- lithium monophosphide (P3221): r²SCAN+D4 ΔHf -0.47 eV/atom
- yttrium palladium borocarbide (I4/mmm): r2SCAN total magnetic moment per atom 0.00 μB/atom
- SrTm5MgS8 (Immm): r2SCAN ΔHf -2.22 eV/atom
- chromium orthoborate (R-3c), temperature: 300: r²SCAN+U four-phonon contribution to the total scattering rate of heat-carrying phonons at 300 K (BTE, r2SCAN+U) 2.7 %, MFP above which phonons contribute half of κL at 300 K from the Boltzmann transport equation with r²SCAN+U 73.9 nm